compound; symmetry; functional; result
Hf3Rh2PtAl3; P-62m; DFT-PBEsol; E_form -0.90 eV/atom
Nb4TiC5; R-3m, no. 166; DFT-PBEsol; density of electronic states g(E) within roughly 0.2 eV on either side of the Fermi level 0.301 states/eV per atom